DFT results

## K2GeF6 [P-3m1], interstitial H
HSE results
transition level above valence band (+1/-1): 6.34 eV
transition level below conduction band (+1/-1): 2.40 eV

## Ba2 F2 O9 Ti4 [C2/m], sulfur-for-fluorine substitution
r2SCAN with HSE06 band edges results
remark: further charges may be stable
zero phonon line (hole capture at charge -1): 2.33 eV
relaxation energy (hole capture at charge -1): 0.90 eV
mean phonon energy (hole capture at charge -1): 58 meV
lower bound on the Huang Rhys factor (hole capture at charge -1): 15.6
classical barrier to nonradiative capture (hole capture at charge -1): 0.57 eV
emission peak if radiative (hole capture at charge -1): 1.44 eV

## Gd2Sn2O7 [Fd-3m]
r²SCAN results
energy above hull: 0.0 meV/atom
cohesive energy: 5.93 eV/atom
density: 7.67 g/cm³
formation energy with spin-orbit coupling: -2.797 eV/atom

## K2AlF5·H2O [Cmcm], vacant fluorine site, site 8e at 0.2 0 0
r2SCAN with HSE06 band edges results
emission width at 300 K (hole capture at charge 0): 0.97 eV

## Ag1 In1 Mg2 Te4 (110) [I-42m], top layer Mg2Te2, then AgInTe2, from the bulk band edges
HSE results
electron affinity: 3.94 eV

## Cu3 Ga2 O18 Se6 [P2_1/c], neutral vacant selenium site, site 4e at 0.11 0.69 0.19, Se-rich
r²SCAN results
remark: ends as another defect, in which one O atom has moved into the empty site
unrelaxed formation energy: 7.60 eV
change of net moment: 0.0 μB

## Zn5Se4S [R3m], (01-120) surface, ending in Zn5Se4S over Zn5Se4S, from the bulk band edges
r²SCAN results
ionization potential: 5.93 eV

## LaNiC2 [Amm2], (100) surface, ending in half a plane of La over NiC2
r²SCAN results
surface energy: 1.55 J/m²